First-principles data

| Crystal | System | Method | ΔE_B(Zn 2p3/2) relative to the substrate line [eV] | Initial-state contribution to the Zn 2p3/2 core-level shift relative to the substrate peak [eV] | Final-state contribution to the Zn 2p3/2 core-level shift relative to the substrate peak [eV] |
|---|---|---|---|---|---|
| bare wurtzite ZnO(10-10) | surface Zn atom (bonded to 3 O, and to O of the adsorbate; level with the adsorbate-free surface's top heavy atom) beside intact adsorbed MeOH, coverage 0.75 per nm² | r²SCAN ΔSCF on r²SCAN+rVV10 geometries | 0.19 | -0.02 | 0.21 |